transition-state theory on rev-vdW-DF2//r2SCAN+rVV10 predicts that the etch step (*N)3Si(NH2) + HF(g) → (*N)3SiF + NH3(g) (HF replacing NH2, with a neighbouring group of the surface as the proton's relay) on amorphous Si3N4 with 4.3 NH2 and 4.3 NH per nm² (at the Si that starts bonded to N at 1.73, N at 1.73, N at 1.79 and N at 1.79 Å, whose 1.73 Å bond breaks, 1.16 nm² cell) (remark: r2SCAN+rVV10 missed its lab check on barriers; a higher saddle may lie on the way; its edge-sharing tetrahedra may be unusually reactive; one patch of a glass that a learned potential made; one site of one small amorphous model; the surface is metastable, as it has a lower form) has a log₁₀[r(1 Torr, 250 °C)/s⁻¹] for reaction from the gas phase (r per free site) of -1.0, a log₁₀[r(1 Torr, 600 °C)/s⁻¹] for reaction from the gas phase (r per free site) of 0.0, a log₁₀[k(25 °C)/s⁻¹] for reaction from the adsorbed complex of -8.8, a log₁₀[k(250 °C)/s⁻¹] for reaction from the adsorbed complex of 0.0 and a log₁₀[k(600 °C)/s⁻¹] for reaction from the adsorbed complex of 4.6.
r2SCAN ΔSCF on r2SCAN+rVV10 geometries predicts that a Si atom (in Cl5Si2; bonded to 2 Cl and Si, and to S of the surface) of the adsorbed product of the step S-H* + Si2Cl6 → S-Si(SiCl3)Cl2* + HCl (SiCl3 = trichlorosilyl) on zinc-blende ZnS(110) with one H2S per top-layer Zn, one third dissociated to SH + H (adsorption density 0.82 nm⁻²) (remark: its lab check passed, but had no case like this; the surface is metastable, as it has a lower form; the product may have lower forms) has a Si 2p3/2 binding energy (referenced to the vacuum level of the adsorbate-free surface, calibrated to one measured line) of 106.97 eV.
ωB97M-V/SMD//B3LYP-D4 gives the second intermediate in the aqueous cleavage of the Si-N bond of Si(NH2)2(OH)-N(SiH3)2 (a cluster model of silicon nitride) by H3PO4 with H3O⁺ (3 further explicit waters, etchant at 1 mol/L, its parts already together, associative path; at this point: adduct) a Wiberg bond order (WBO) of the silicon–nitrogen bond to the leaving group of 0.71, an IAO charge on the central Si atom of 1.79 e and an IAO charge on the leaving N of -1.34 e.
r2SCAN gives Al at the Ir(111)/N-terminated wurtzite AlN(000-1) coincidence interface (preferred interstitial site, one solute in every 0.77 nm², 4:3 surface cells coincident, 30° twist, AlN lattice strained by 1% and 1%) (remark: not checked against measurements; an idealized interface, with no sites tried inside the AlN) an E_seg relative to a substitutional site in bulk Ir (negative if bound) of -0.31 eV.
r2SCAN predicts that one impact of a neutral 5 eV O atom on ML MoS2 (incident along the normal, aimed at a point 0.1 Å from the highest Mo atom, on a line that passes 1.77 Å from S at the top and 1.80 Å from S at the top, slab at 0 K) (remark: not checked against measurements; one trajectory, not a mean) has a ΔE_lasting = E(relaxed slab with O) + E(whatever left it, at rest) − E(untouched slab) − E(free O) of -3.27 eV.
r2SCAN ΔSCF on r2SCAN+rVV10 geometries gives a Sb atom (in C2H7NSSb; bonded to N and S, and to O of the surface) of the adsorbed product of the step O-Sb(NMe2)2* + H2S → O-Sb(NMe2)(SH)* + HNMe2 (earlier: Sb(NMe2)3 binds at O-H and loses NMe2 as HNMe2) on α-cristobalite SiO2(101) slab with single (Q3) silanols at a coverage of 4.9 nm⁻² (adsorption density 0.61 nm⁻²) (remark: not checked against measurements; the product may have lower forms; less sure, as electrons probably drifted into a level that the hole pulls down) a core-level Sb 3d5/2 binding-energy shift (relative to Sb bonded to 3 N in gaseous Sb(NMe2)3) of 1.22 eV and a final-state (screening) part of the Sb 3d5/2 shift (relative to Sb bonded to 3 N in gaseous Sb(NMe2)3) of -0.47 eV.
optB88-vdW//rev-vdW-DF2 predicts that C2H5 on Ir(111) with 11.6 preadsorbed F atoms per nm² (A = 1.03 nm²) (remark: the same calculation in rev-vdW-DF2 missed its lab check on clean surfaces) has a formation energy with CH4(g) and H2(g) as reference states of 0.15 eV and a change in adsorbate binding energy from the clean surface (positive = weakened, negative = strengthened) of -0.60 eV.
PBEsol predicts that Sn diffusion along the coincidence interface of Rh(111) with Ti-terminated TiN(111) (matched at 16:13 surface cells, rotated by 13.9°, TiN strained by -0.4% and -0.4%) (remark: the same calculation in r2SCAN missed its lab check; an idealized interface; metastable, as the host can rebuild around the defect) has an E_segr vs the solute in its ground-state site in bulk Rh (<0 = bound) of -0.22 eV.
HSE06 predicts that interstitial O in amorphous In2O3 (at a site where it rests at charge 0 as a peroxide ion, with O bonded to In at 2.16 Å, In at 2.22 Å, and O bonded to In at 2.11 Å, In at 2.33 Å, In at 2.53 Å) (remark: a learned potential made the glass; not checked against measurements, and a related check on crystals missed; a single hole may be bound too weakly; one site in one model) has a (0/-) defect level below the bottom of the conduction band of 0.37 eV, a (-/2-) defect level below the bottom of the conduction band of 0.99 eV, a (0/-) defect level above the top of the valence band of 1.67 eV and a (-/2-) defect level above the top of the valence band of 1.04 eV.
r2SCAN ΔSCF gives an In atom (neighbours O at 2.05, 2.17, 2.19, 2.27 and 2.29 Å; nearest metal Zn at 2.96 Å; 3.04 Å from the defect) at interstitial H (charge +1; as a hydroxyl; nearest metals Zn at 2.3 Å, Zn at 2.5 Å, In at 2.8 Å, In at 2.8 Å and In at 3.0 Å) in amorphous InZnO_x (In/Zn = 1/3) (remark: not checked against measurements; a learned potential made the glass; includes a lasting rearrangement of the glass; without the cell's charged background, about 0.2 eV higher per unit of positive charge) a ΔBE(In 3d) relative to the In mean in the defect-free film of 0.32 eV.
HSE06 on r2SCAN+rVV10 geometries gives ZrO2, polar orthorhombic Pca21 structure, O sublattice 3.12% vacant with no charge compensation (sharing the in-plane lattice of the polar phase's (001) film at 0% biaxial strain, in the orientation where its own energy is lowest, Zr32O62 computational cell) (remark: not checked against measurements) a calculated band gap (counting any defect levels) of 2.22 eV.
r2SCAN+rVV10 predicts that a Co adatom on Zn(0001) (remark: this method missed its lab check on metal adatoms; the adatom is metastable, as it's lower once it enters or rearranges the surface; functionals disagree on its spin) has an Ead, free-atom reference (negative for exothermic adsorption) of -2.209 eV.
HSE06 on r2SCAN geometries gives a Ga atom (bonded to 4 O; to 5 O without the defect; 2.42 Å from the defect) at an O vacancy (charge +2; the missing O was bonded to 3 Ga and 1 Zn; nearest metals Zn at 2.3 Å, Ga at 2.4 Å, Ga at 2.5 Å, Ga at 2.6 Å and Ga at 3.2 Å) in amorphous GaZnO_x (Ga/Zn = 5/1) (remark: such values missed their lab check; a learned potential made the glass; includes a lasting rearrangement of the glass) a ⁷¹Ga C_Q of 26.0 MHz.
transition-state theory on r2SCAN+rVV10 gives the reaction Ge-Ge + H2O → Ge-OH + H-Ge of one molecule with one Ge-Ge bond in amorphous GeSe (at one 2.47 Å bond picked as typical, with the attacked Ge bonded to 2 Se and 2 Ge, and the leaving Ge to 2 Se and 2 Ge at angles of 91°, 102° and 151° to the bond) (remark: not checked against measurements; a learned potential made the glass; may be several orders of magnitude too high; no tunnelling or back reaction) a base-10 logarithm of the unimolecular rate constant in s⁻¹ for reaction of the pre-reactive complex at 25 °C of -26.5 and a log₁₀ of the pseudo-first-order rate constant per bond in s⁻¹, in equilibrium with gas at 1 bar and 25 °C of -26.5.
r2SCAN on r2SCAN+rVV10 geometries predicts that the reaction Si-OH + H2S → Si-SH + H2O of one molecule with one Si-OH bond in amorphous SiO2 containing one OH for every six silicon atoms (simulated as Si36O75H6) (at a representative 1.62 Å Si–O bond, with the attacked Si coordinated by 4 O, and the leaving O by 1 H and 1 Si at 114° to that bond) (remark: not checked against measurements; the glass is a bond-switching model) has an energy of the unreacted molecule adjacent to the bond vs. the isolated molecule and guest-free glass of -0.18 eV.
RPBE predicts that CoAl (Pm-3m) (under (001)[100] shear, all other stress components relaxed) has a true shear stress at a shear strain of 21% of 22.6 GPa, a true shear stress at a shear strain of 24.5% of 23.9 GPa, a true shear stress at a shear strain of 28% of 24.4 GPa and a true shear stress at a shear strain of 31.5% of 23.6 GPa.
r2SCAN+rVV10 gives t-ZrO2:Al (P42/nmc) with 12.5% Al on the cation sublattice and 3.12% charge-compensating V_O on the O sublattice (epitaxial constraint: polar phase (001), biaxial strain +2%, orientation of lowest energy for this phase, 1 SQS, Zr28Al4O62) (remark: the tetragonal cell is distorted, and is tetragonal only on average) a Q_Bader(Al), mean of 2.58 e, a Q_Bader(Zr), mean of 2.69 e and a Q_Bader(O), mean of -1.38 e.
PBEsol predicts that polar orthorhombic Hf0.5Zr0.5O2 (space group Pca2_1) with 6.25% of the cations replaced by Y and 6.25% by Ta ((001) layer under equibiaxial strain of -2%, one Hf14Zr14Y2Ta2O64 special quasi-random cell, domain-wall-free switching with interchange of spacer and polar sublayers) (remark: not checked against measurements) has an activation barrier for ferroelectric switching of 52.1 meV per formula unit, an energy difference between the reversed and initial states at fixed dopant positions of -2.3 meV per formula unit and a Psp (half the switching charge along c) of 59.8 μC cm⁻².
r2SCAN predicts that Sn on In's site next to interstitial H in CuAu-I ordered InGaAs2 (P-4m2) (In and Ga in alternate (001) planes (the real alloy is mostly random), charge 0, Cs symmetry, local vibrational mode: the highest of 3, mainly a stretch of Sn-H) has a harmonic frequency of 1436 cm-1, an ω_harm (64-site cell, 1 k-point) of 1462 cm-1 and a harmonic vibrational frequency of the deuterated defect (H → D) of 1018 cm-1.
RPBE//rev-vdW-DF2 gives *AlHF2 → *AlHF + *F on the Al/Ru-terminated RuAl(110) facet (remark: this method puts whole depositions too far uphill) a reaction energy with each species adsorbed separately of 0.56 eV.
r2SCAN+rVV10 predicts that the ligand transfer F* + HBr → Br* + HF, which hands Br to a top Hf atom (originally bonded to 6 F) on HfF4 surface with (100) orientation (cell area 1.52 nm²) has a length of the newly formed Br-Hf bond in the product of 2.45 Å.
r2SCAN+rVV10 gives one N2 molecule in Zr2Al2O7 (amorphous) (static geometry at the minimum-energy site of one simulation cell, centre 2.17 Å from the closest atom of the guest-free glass, closest contact N···Zr = 2.47 Å) (remark: a learned potential made the glass; bonds of the glass change; for the intact gas, which may also react with the glass) an atoms-in-molecules (AIM) net molecular charge of -0.12 e, a molecular bond length d of 1.117 Å, a max. atomic displ. (host atoms) of 1.32 Å, a deformation energy of the glass of 0.68 eV and a residual strain energy E_strain after removing the gas of 0.12 eV.
r2SCAN predicts that a (010)-oriented Ga2O3 surface (C2/m) (β-gallia-type structure, axes b < c < a, β = 104°, 13.7 Å slab, relaxed in the 1×1 cell, a cut that shares one atomic plane's atoms between the two sides, with Ga and O outermost on both sides, for the Ga atom 0.43 Å below the outermost atom) (remark: a lower structure may be missing; may depend on the slab's thickness; the clean faces are a reconstruction, which may need heat to form) has an outward displacement from the ideal bulk position of -0.28 Å, a displacement parallel to the surface from the ideal bulk site of 0.68 Å, a partial charge from Bader analysis of 1.89 e and a closest Ga-O contact of 1.797 Å.
r2SCAN with HSE06 band edges gives Pd on Si's site in HfSiO4 (I41/amd) (remark: less sure for a partly filled d or f shell; the carriers may be the host's own; a charge may not be stable; the host's gap may be too narrow) a (2+/+) defect level above the top of the valence band of 0.38 eV and a (2+/+) defect level below the bottom of the conduction band of 6.86 eV.
r2SCAN ΔSCF on r2SCAN+rVV10 geometries gives a C atom (in C2H5Al; bonded to 3 H and C) of reacted AlEt3 (split into C2H5Al (on Pt) and 2 × C2H5 (on Pt)) on clean Pt(111) (adsorption density 0.94 nm⁻²) (remark: not checked against measurements; other products may be lower; a charge-transfer final state, so the main line may lie higher) a core-level C 1s binding-energy shift (relative to C bonded to 3 H and C in gaseous AlEt3, after adding the adsorbate-free surface's work function) of -0.23 eV and a final-state (screening) part of the C 1s shift (relative to C bonded to 3 H and C in gaseous AlEt3, after adding the adsorbate-free surface's work function) of -1.61 eV.
PBEsol on HSE06 geometries predicts that Ge on La's site next to N on O's site in hexagonal La2O3 (P-3m1) (charge +3, spin 1/2, on the O site with 4 La at a mean 2.39 Å, about C1 symmetry, nucleus: La with 7 O at 2.39 to 2.75 Å, 5.37 Å from the atom with the most spin) has a ∫(ρ↑ − ρ↓) dV over the atom's Voronoi cell of 0.003 electrons.
r2SCAN predicts that a Ga atom (bonded to 5 O; to 4 O without the defect; 3.45 Å from the defect) at an O vacancy holding two H (charge +2; as one H on metal and a hydroxyl; the missing O was bonded to 2 In and 1 Ga; nearest metals Ga at 1.9 Å, In at 2.3 Å, In at 2.4 Å, In at 3.4 Å and Ga at 3.5 Å) in amorphous InGaO_x (In/Ga = 1/2) (remark: not checked against measurements; a learned potential made the glass; includes a lasting rearrangement of the glass; without the cell's charged background, about 0.2 eV higher per unit of positive charge; with the core hole its sign may differ) has a Ga 1s XPS binding energy shift (initial-state approximation) referenced to the mean of all Ga sites in the defect-free film of -0.15 eV and a Ga 1s binding energy shift in the initial-state approximation, relative to the same atom without the defect of -0.19 eV.
r2SCAN predicts that Li on Si's site in 3C-SiC (F-43m) (charge -1, 2 unpaired electrons) (remark: rough, as its electronic state depends on the k-points) has a minimum principal value of the onsite force-constant tensor Φii of the lithium atom of 4.4 eV/Å², an intermediate principal on-site spring constant k_mid of lithium of 4.8 eV/Å² and a Li self-force constant along the stiffest principal axis of 7.5 eV/Å².
HSE06 gives the F-Al pair (F_{N}–Al_{Ga}) in GaN (charge +1, spin 1/2, about Cs symmetry, nucleus: Al with 1 F at 1.81 Å and 3 N at 1.85 to 1.86 Å, part of the defect, 3.56 Å from the atom with the most spin) (remark: this charge is never the stable one) a ²⁷Al CQ of 18.1 MHz, a ηQ of 0.10, a ∫(ρ↑ − ρ↓) dV over the atom's Voronoi cell of 0.005 electrons and a p-projected spin magnetization within the atom's PAW sphere of 0.002 electrons.
rev-vdW-DF2 predicts that an ordered monolayer of the sulfonic acid C4H10O3S (R-SO3H → RSO3* + H*, R = butyl, H* on a surface anion) on pristine (10-10) surface of wurtzite ZnO (3.98 molecules/nm², 2 per cell) (remark: this kind of calculation missed its lab check; such changes were mostly too negative) has a ΔWF upon coating (vacuum-level offset, band bending not included) of -0.64 eV.
ωB97M-V/SMD//B3LYP-D4 predicts that the aqueous cleavage of the Si-Si bond of Si(OH)3-SiH2CH3 (a cluster model of carbon-doped silicon) by water (neat H₂O, 3 added explicit H₂O, associative route other than the lowest-lying one located) (remark: this method missed its lab check) has a Gibbs energy of activation at 25 °C taken as the largest increase from the reactants or any preceding minimum of 124.2 kJ mol⁻¹.
transition-state theory with Eckart tunneling on ωB97M-V//ωB97X-D3(BJ) gives W(CH3)6 + GeH4 → WH(CH3)5 + GeH3CH3 (gas-phase ligand exchange) (remark: not checked against measurements) a log10(k∞/k_coll) at 100 °C of -17.8, a log10(k∞/k_coll) at 200 °C of -15.2, a log10(k∞/k_coll) at 300 °C of -13.5 and a log10(k∞/k_coll) at 400 °C of -12.3.